Computed values

AlN (aluminum nitride), mercury replacing aluminum, charge 0, spin 1/2, about C3v symmetry, nucleus: Al with 4 N at 1.87 to 1.89 Å, 1.89 Å from the atom with the most spin, mean of 3 alike by DFT-HSE06 (remark: the isotropic part lacks core polarization) => ²⁷Al isotropic hyperfine coupling constant -20.5 MHz, ²⁷Al anisotropic hyperfine constant b (A∥ = a + 2b) 0.64 MHz
α-alumina, carbon–silicon complex (C_Al–Si_Al), charge +1, spin 1/2, about C3 symmetry, nucleus: Al with 6 O at 1.80 to 2.14 Å, 3.12 Å from the atom with the most spin, mean of 3 alike by PBEsol on HSE06 geometries (remark: the isotropic part lacks core polarization) => ²⁷Al isotropic hyperfine coupling constant 21.8 MHz, ²⁷Al anisotropic hyperfine constant b (A∥ = a + 2b) 1.64 MHz